DFT results

HSE06 on r²SCAN geometries predicts that an O atom (bonded to 1 In and 2 Ga; 2.77 Å from the defect) at interstitial H (charge -1; as H on metal; nearest metals Ga at 1.6 Å, In at 1.9 Å, Ga at 2.9 Å, Ga at 3.3 Å and In at 3.6 Å) in non-crystalline In-Ga oxide of metal composition In:Ga = 1:2 (remark: such values missed their lab check; a learned potential made the glass; usually not the lowest form at this charge) has a quadrupole coupling C_Q of ¹⁷O of 5.20 MHz.